Computed values

In$_2$AlAs$_3$ in I$\bar{4}$m2, #119 by r²SCAN -> harmonic average of the effective mass of holes over crystal directions 0.126 mₑ
PbSi$_5$N$_8$ in R$\bar{3}$m, #166 by GGA-PBEsol -> harmonic average of the effective mass of holes over crystal directions 0.942 mₑ, Hill-averaged shear modulus G$_H$ 188.3 GPa, Young's modulus (Voigt–Reuss–Hill average) 452.1 GPa, elastic constant C$_{11}$ 534.2 GPa, elastic constant C$_{12}$ 133.2 GPa
TiSnO$_4$ in Pnc2, #30, -1.6% axial strain in the [010] direction by GLLB-SC (remark: doubtful) -> harmonic average of the effective mass of holes over crystal directions 2.247 mₑ
In$_3$GaP$_4$ in R3m, #160, (0001)-plane biaxial strain: -0.8% by LAK -> harmonic average of the effective mass of holes over crystal directions 0.252 mₑ
MgCd$_2$ZnO$_4$ in P3m1, #156, (11$\bar{2}$0)-plane biaxial strain: -1.5% by DFT-LDA (remark: doubtful: the gap is so narrow that the bands may be inverted) -> harmonic average of the effective mass of holes over crystal directions 0.263 mₑ
wurtzite-derived BeSiN$_2$ by GGA-PBEsol -> harmonic average of the effective mass of holes over crystal directions 0.823 mₑ
Si2CO6 in C2, +2% uniaxial strain along [010] by PBE+D3 -> harmonic average of the effective mass of holes over crystal directions 2.623 mₑ
Ag$_2$PdBr$_4$ in P4/mmm, #123, lattice parameters set to K$_2$PdBr$_4$ values by GGA-PBEsol (remark: doubtful) -> harmonic average of the effective mass of holes over crystal directions 1.753 mₑ
Y3Sc2InN6 in Cm, -2.25% biaxial strain in the (010) plane by DFT-LDA -> harmonic average of the effective mass of holes over crystal directions 0.549 mₑ
LiCdF3 in Pm-3m by r²SCAN (remark: doubtful) -> harmonic average of the effective mass of holes over crystal directions 0.971 mₑ
HfSiC$_2$ in Cm, #8 by GGA-PBE -> harmonic average of the effective mass of holes over crystal directions 1.099 mₑ
CdPbSSe in Cm, #8 by GGA-PBE -> harmonic average of the effective mass of holes over crystal directions 0.713 mₑ